1. Li$_2$TaNbO$_6$ (lithium tantalum niobium oxide) in No. 148, uniaxially strained by -1% along [1$\bar{1}$00]: DFT (PBEsol) cell volume per atom 10.5 A^3/atom
2. Ba1 Cl1 F1 in No. 129: AM05 conduction-band effective mass 0.60 m_e
3. As1 Ga5 P2 Sb2 in No. 8, uniaxially strained by -1.5% along [001]: SevenNet-0 (machine-learned potential) energy difference ΔE with respect to the unstrained lattice 1.180 meV per atom, uniaxial stress σ (positive in tension) -1.014 GPa
4. LaZn$_2$ intermetallic in No. 74, at 2 GPa: r2SCAN meta-GGA distance from zinc to the furthest atom in its first coordination sphere 2.745 Å, volume change -3.923 %
5. TlInAsBr in Fmmm, +1% biaxial strain in the (100) plane: DFT (PBE) cell volume per atom 32.0 A^3/atom
6. LuIn$_2$GaO$_6$ (lutetium indium gallium oxide) in No. 187: DFT (PBE) (remark: doubtful) E$_{form}$ -2.02 eV/atom
7. zinc-blende hafnium monocarbide in No. 216, at 4 GPa: DFT-LDA cell volume per atom 14.9 A^3/atom
8. Ge2 Si1 Ti3 W3 in No. 189: DFT (PBE) cell volume per atom 15.6 A^3/atom
9. magnesia (MgO) in No. 166, +1.5% equibiaxial strain in (0001): DFT (PBEsol) lattice parameter a 3.009 Å, unit cell dimension c 59.07 Å, density 3.467 g/cm3, average nearest-neighbor distance 2.123 Å, minimum distance from O to its nearest neighbors 2.115 Å, distance from oxygen to the furthest atom in its first coordination sphere 2.167 Å [measured: unstrained MgO (periclase, Fm-3m): density = 3583 kg/m³]
10. CaF2-type nickel disilicide, at 12 GPa: DFT (PBE) lattice parameter a 5.326 Å, density 5.049 g/cm3, average nearest-neighbor distance 2.306 Å, minimum distance from Ni to its nearest neighbors 2.306 Å, distance from nickel to the furthest atom in its first coordination sphere 2.306 Å, volume change -6.690 % [measured: NiSi2 (C1 (CaF2 type), Fm-3m) at ambient pressure: density = 4.84 g/cm³; NiSi2 (cubic, Fm-3m) at ambient pressure: a = 5.406 Å]
11. Hg4Zn4S3Te5 in P3m1, +3.6% uniaxial strain along [1-100]: DFT (PBEsol) energy difference ΔE with respect to the unstrained lattice 4.119 meV per atom, uniaxial stress σ (positive in tension) 1.311 GPa
12. TiNbCo$_6$ intermetallic in No. 194: DFT (PBE) net spin moment 0.57 μ_B/atom
13. Sc$_3$GaAl$_2$N$_6$ (scandium gallium aluminum nitride) in No. 38: HSE06 hybrid DFT calculated band gap 2.78 eV
14. C3 Si2 in No. 119, +2.4% strain along the [001] axis, no transverse cell relaxation: Tersoff (force field) energy difference ΔE with respect to the unstrained lattice 7.511 meV per atom, uniaxial stress σ (positive in tension) 10.49 GPa
15. Ag2 Ca1 Ge1 O4 in No. 121: DFT-LDA (remark: doubtful) hole eff. mass (directional harmonic avg.) 2.955 m_e
16. ScGaAl2N4 in Cm: DFT (PBE) calculated band gap 3.11 eV
17. hexagonal iron monogermanide in No. 191, strained +1.2% in shear between [0001] and [1$\bar{1}$00]: CHGNet 0.3.0 (machine-learned potential) energy difference ΔE with respect to the unstrained lattice 0.033 meV per atom, stress in shear 0.022 GPa
18. CdMg$_2$CoO$_4$ (cadmium magnesium cobalt oxide) in No. 6: DFT (PBEsol) cell volume per atom 12.8 A^3/atom
19. orthorhombic tridymite (SiO2) in C2221: DFT (PBE) conduction-band effective mass 0.55 m_e [measured: SiO2 (amorphous): electron mass = 0.5 m_e (film, tunnelling effective mass, thermally grown thin oxide, Fowler-Nordheim tunnelling)]
20. CuGaAl in Fmmm: DFT-LDA (remark: without LO-TO splitting) highest phonon wavenumber at q = 0 (without LO–TO splitting) 305 cm⁻¹
21. As1 Au2 Na4 Sb1 in No. 38, -0.75% equibiaxial strain in (100): DFT (PBE) cell volume per atom 24.7 A^3/atom
22. sodium bismuth disulfide (NaBiS$_2$) in No. 166, -0.8% equibiaxial strain in (0001): r²SCAN+D3(BJ) energy difference ΔE with respect to the unstrained lattice 1.088 meV per atom, mean in-plane stress (negative in compression) -0.849 GPa
23. wurtzite cadmium(II) selenide in No. 186, +1.5% equibiaxial strain in (0001): HSE06 hybrid DFT calculated E$_g$^dir 1.580 eV [measured: unstrained CdSe (P63mc): band gap = 1.74 eV (300 K)]
24. Mg$_2$ZnO$_3$ (magnesium zinc oxide) in No. 156, -1.6% equibiaxial strain in (0001): rigid-ion Morse (force field) energy difference ΔE with respect to the unstrained lattice 2.902 meV per atom, mean in-plane stress (negative in compression) -2.567 GPa